| crystal | system | method | remark | log10 of the net rate per site in s⁻¹, ignoring competing reactions (150 °C) | log10 of the net rate per site in s⁻¹, ignoring competing reactions (250 °C) | log10 of the net rate per site in s⁻¹, ignoring competing reactions (350 °C) |
|---|---|---|---|---|---|---|
| amorphous SiO2 with 4.1 OH/nm² | reaction O-H* + AlCl3 → O-AlCl2* + HCl at a full inhibitor layer of (dimethylamino)trimethylsilane (bound by SiMe3(NMe2) + H* → SiC3H9* + C2H7N; 2.8 per nm²), in-plane cell area 1.45 nm², pressure of the gas 10 Pa | transition-state theory on optB88-vdW//r²SCAN+rVV10 | not checked against measurements; one patch of a glass that a learned potential made; the slab has a lower form; with estimated vibrations | -4.9 | -4.1 | -3.5 |